Computed values

Crystal; Space group; System; Functional; Remark; Result
anti-PbCl2-type caesium sulphide; -; -; r2SCAN+rVV10 and r2SCAN; -; "electron Fröhlich coupling constant 2.28; polaron binding energy E_pol (electron) 53 meV; electron polaron effective mass 0.52 m_e; effective longitudinal optical phonon frequency 22 meV"
cesium gold telluride (CsAuTe); Pmma, #51; -; r2SCAN and r2SCAN+rVV10; -; highest polar longitudinal optical phonon frequency 205 1/cm
aluminum vanadium molybdenum oxide (AlVMoO6); P42nm, #102; T = 300 K; r2SCAN+U; -; "frequency at 50% cumulative lattice thermal conductivity for 100 nm grains 133 1/cm; frequency at 90% cumulative lattice thermal conductivity for 100 nm grains 307 1/cm"
SrAsO3; P1, #1; -; r2SCAN; signs depend on the cell's orientation; "EO coefficient r21 0.25 pm/V; EO coefficient r12 0.23 pm/V; EO coefficient r13 -0.21 pm/V; EO coefficient r42 0.21 pm/V; EO coefficient r53 -0.11 pm/V; EO coefficient r61 -0.01 pm/V"
Ba2LaMoO6; P21/c; -; r2SCAN+U; -; atomic volume 16.0 Å3/atom
BaGeTeO6; P-6c2, #188; hole carriers; HSE06 + SOC; -; "thermopower S with 1e+18 carriers/cm³ at 300 K 652 μV/K; thermopower S with 1e+19 carriers/cm³ at 300 K 455 μV/K; thermopower S with 1e+20 carriers/cm³ at 300 K 266 μV/K; thermopower S with 1e+21 carriers/cm³ at 300 K 122 μV/K"
zinc difluoride; Pbcn, #60; n-type conduction; HSE06 + SOC; -; "thermopower S with 1e+18 carriers/cm³ at 600 K -480 μV/K; thermopower S with 1e+19 carriers/cm³ at 600 K -285 μV/K; thermopower S with 1e+20 carriers/cm³ at 600 K -114 μV/K"
Zn2Te3O8; C2/c, #15; n-type conduction; r2SCAN + SOC; -; "thermopower S with 1e+18 carriers/cm³ at 900 K -763 μV/K; thermopower S with 1e+19 carriers/cm³ at 900 K -564 μV/K; thermopower S with 1e+20 carriers/cm³ at 900 K -366 μV/K; thermopower S with 1e+21 carriers/cm³ at 900 K -166 μV/K"